Simulation summary

According to DFT-HSE06, LaNi3Cu2 (P6/mmm) (+2.4% biaxial strain in the (0001) plane, other dimensions held) has a DOS near E_F (about ±0.2 eV) of 0.320 states/eV per atom, a ΔE vs. the undeformed cell of 13.98 meV per atom and a ⟨σ_∥⟩ (tension positive) of 5.998 GPa.
According to LDA+SOC, ε-Hf₃N₂ (4.5 GPa) has a DOS near E_F (about ±0.2 eV) of 0.344 states/eV per atom.
At the r2SCAN+SOC level, Nb₃W₅ (Im3̄m, No. 229) shows a DOS near E_F (about ±0.2 eV) of 0.430 states/eV per atom.
According to DFT-r2SCAN, Sc₄CN (P2/m, No. 10) has a DOS near E_F (about ±0.2 eV) of 0.730 states/eV per atom, a polarization-averaged intraband plasma energy of 2.875 eV and a mean ρ_0 × λ over crystal directions of 16.50 10⁻¹⁶ Ω m².
At the HISS level, Ni₂GaSi (P6₃/mmc, No. 194) shows a DOS near E_F (about ±0.2 eV) of 0.217 states/eV per atom.
According to DFT-PBEsol, WRu (Cmmm, No. 65) has a DOS near E_F (about ±0.2 eV) of 0.486 states/eV per atom, a mean magnitude of the group velocity on the Fermi surface of 4.723 10⁵ m/s, a polarization-averaged intraband plasma energy of 4.893 eV and a mean ρ_0 × λ over crystal directions of 11.79 10⁻¹⁶ Ω m².
At the DFT (LDA) level, ScTi5 (P-62m) (on the lattice of ScZr5) shows a DOS near E_F (about ±0.2 eV) of 1.782 states/eV per atom.
At the r2SCAN+rVV10 level, Hf₃ZrPd₂ (P4mm, No. 99) shows a DOS near E_F (about ±0.2 eV) of 0.614 states/eV per atom.
At the optB86b-vdW level, WNb₃C₃ (R3m, No. 160) shows a DOS near E_F (about ±0.2 eV) of 0.386 states/eV per atom.
At the SCAN+rVV10 level, Y₃PdZn₃Si₂ (P6̄2m, No. 189) shows a DOS near E_F (about ±0.2 eV) of 0.390 states/eV per atom.
According to MS-B86bl, Nb2V2CN3 (Pm) has a DOS near E_F (about ±0.2 eV) of 0.500 states/eV per atom.
According to optPBE-vdW, Sr₂Rh (Fm3̄m, No. 225) has a DOS near E_F (about ±0.2 eV) of 0.963 states/eV per atom and a mean magnitude of the group velocity on the Fermi surface of 3.302 10⁵ m/s.
According to DFT-r2SCAN, Pt₃Si₂ (P3̄m1, No. 164) (using the Ir₃Si₂ cell parameters) has a DOS near E_F (about ±0.2 eV) of 0.524 states/eV per atom, a polarization-averaged intraband plasma energy of 7.175 eV, an unscreened plasma energy in the basal plane of 7.368 eV, a ħω_p,c of 6.772 eV, a mean ρ_0 × λ over crystal directions of 7.331 10⁻¹⁶ Ω m² and a (ρλ)_ab of 7.064 10⁻¹⁶ Ω m².
At the TM level, Hf₃TaP₄ (P3m1, No. 156) shows a DOS near E_F (about ±0.2 eV) of 0.325 states/eV per atom.
According to DFT-r2SCAN, BaRh₂O₆ (P3̄1m, No. 162) (using the CaRh₂O₆ cell parameters) has a DOS near E_F (about ±0.2 eV) of 0.467 states/eV per atom.
At the DFT-PBEsol level, Ca₂P (Pnnm, No. 58) (using the Sr₂P cell parameters) shows a DOS near E_F (about ±0.2 eV) of 0.920 states/eV per atom, a polarization-averaged intraband plasma energy of 2.301 eV and a mean ρ_0 × λ over crystal directions of 26.32 10⁻¹⁶ Ω m².
According to SCAN+rVV10, AgAl₄Si (P4/mmm, No. 123) (remark: doubtful) has a DOS near E_F (about ±0.2 eV) of 0.318 states/eV per atom.
According to DFT-PBEsol, LaAu₂Zn₂B (P4/mmm, No. 123) has a DOS near E_F (about ±0.2 eV) of 0.606 states/eV per atom, an isotropic shear modulus μ (Hill approximation) of 46.78 GPa, a Hill-averaged Young's modulus of 123.8 GPa, an elastic modulus C11 of 210.7 GPa, an elastic modulus C12 of 85.15 GPa and an elastic modulus C13 of 70.18 GPa.
At the vdW-DF-cx level, Hf₃ZrCN₃ (Pm3̄m, No. 221) shows a DOS near E_F (about ±0.2 eV) of 0.280 states/eV per atom.
According to DFT-HSE06, TaRhPtPd (I4̄m2, No. 119) has a DOS near E_F (about ±0.2 eV) of 0.395 states/eV per atom and a mean magnitude of the group velocity on the Fermi surface of 5.687 10⁵ m/s.
At the DFT-HSE06 level, Mg₂Y₂LuIn (P3̄m1, No. 164) (+1.5% isotropic strain within the (0001) plane) shows a DOS near E_F (about ±0.2 eV) of 0.572 states/eV per atom, a ΔE vs. the undeformed cell of 5.080 meV per atom and a ⟨σ_∥⟩ (tension positive) of 1.968 GPa.
At the DFT-HSE06 level, ZrAgGa (I4mm, No. 107) shows a DOS near E_F (about ±0.2 eV) of 0.308 states/eV per atom and a mean magnitude of the group velocity on the Fermi surface of 6.440 10⁵ m/s.
At the vdW-DF-cx level, RbSrMgIn (F4̄3m, No. 216) (using the BaSrMgIn cell parameters) shows a DOS near E_F (about ±0.2 eV) of 0.898 states/eV per atom and a mean magnitude of the group velocity on the Fermi surface of 4.047 10⁵ m/s.
According to DFT-r2SCAN, Cu3Au-type Pt₃Cd (+1.6% isotropic strain within the (001) plane) has a DOS near E_F (about ±0.2 eV) of 0.888 states/eV per atom, a mean magnitude of the group velocity on the Fermi surface of 4.454 10⁵ m/s, a ΔE vs. the undeformed cell of 4.277 meV per atom and a ⟨σ_∥⟩ (tension positive) of 2.462 GPa.
At the r2SCAN-L level, VGa (Cmmm, No. 65) shows a DOS near E_F (about ±0.2 eV) of 0.734 states/eV per atom and a mean magnitude of the group velocity on the Fermi surface of 3.914 10⁵ m/s.
According to DFT-HSE06, Zr₂CSb (P6₃/mmc, No. 194) has a DOS near E_F (about ±0.2 eV) of 0.427 states/eV per atom.
According to DFT-PBEsol, IrPt (Pmma, No. 51) has a DOS near E_F (about ±0.2 eV) of 1.575 states/eV per atom.
At the AM05 level, MgZr (P3̄m1, No. 164) shows a DOS near E_F (about ±0.2 eV) of 0.762 states/eV per atom.
According to vdW-DF3-opt2, LaNb2Ru3 (P4/mmm) (+1.6% biaxial strain in the (100) plane) has a DOS near E_F (about ±0.2 eV) of 0.703 states/eV per atom.
At the WC level, L21 MnFe₂Si (+1.6% isotropic strain within the (110) plane) shows a DOS near E_F (about ±0.2 eV) of 0.986 states/eV per atom, a mean magnitude of the group velocity on the Fermi surface of 1.325 10⁵ m/s, a spin polarisation near the Fermi level of 97.68 % and a maximum atom-resolved spin moment of 2.353 μ_B.
According to DFT-r2SCAN, Co₂GaGe (Fm3̄m, No. 225) (+3% isotropic strain within the (001) plane) has a DOS near E_F (about ±0.2 eV) of 0.332 states/eV per atom, a mean magnitude of the group velocity on the Fermi surface of 5.983 10⁵ m/s, a spin polarisation near the Fermi level of 16.25 %, a maximum atom-resolved spin moment of 0.845 μ_B, a ΔE vs. the undeformed cell of 17.09 meV per atom and a ⟨σ_∥⟩ (tension positive) of 7.588 GPa.
At the revTPSS level, BaMgAu (P6̄m2, No. 187) shows a DOS near E_F (about ±0.2 eV) of 0.653 states/eV per atom and a mean magnitude of the group velocity on the Fermi surface of 5.007 10⁵ m/s.